formula	space group	case	theory	work function Φ [eV]	experiment
Na2Au3	-	(100) film, approximately 7 Å thick, with Pd on the outermost Au sites	PBE	3.87	-
Li	-	(11-20) film, approximately 8 Å thick, with Sc on the outermost Li sites	LDA	3.24	-
ZrCuSiAs (1 0 0)	#129	5.5 Å thick	RPBE	4.41	-
Co2GeSi (0 0 1)	#4	4.5 Å thick	LDA	4.89	-
Co	Fm-3m	(001) surface, 5.2 Å film	PBEsol	4.86	Co (fcc, Fm-3m): work function = 5 eV
HfTiSi4	Amm2	(010) surface, 5.4 Å film	r2SCAN	4.58	-
Mo2Fe (0 0 1)	#69	12.9 Å thick	PW91	4.57	-
CoNiGe2	Pmc21	(010) surface, 17.9 Å film	PBE	4.41	-